Calculated properties

InAl3As4 [P-43m], sodium on the indium site, alloy with ordered site occupancies / DD-RSH-CAM (remark: this charge state isn't settled) / nearest-neighbour distance dNN of Na (neighbour: As), charge +1: 2.77 Å / displacement of Na from the lattice site in charge state +1: 0.07 Å
Al4Sb3As [P-43m], sodium on the aluminum site, alloy with ordered site occupancies / r2SCAN+rVV10 / nearest-neighbour distance dNN of Na (neighbour: As), charge -1: 2.64 Å / displacement of Na from the lattice site in charge state -1: 0.45 Å / nearest-neighbour distance dNN of Na (neighbour: As), charge -2: 2.64 Å / displacement of Na from the lattice site in charge state -2: 0.40 Å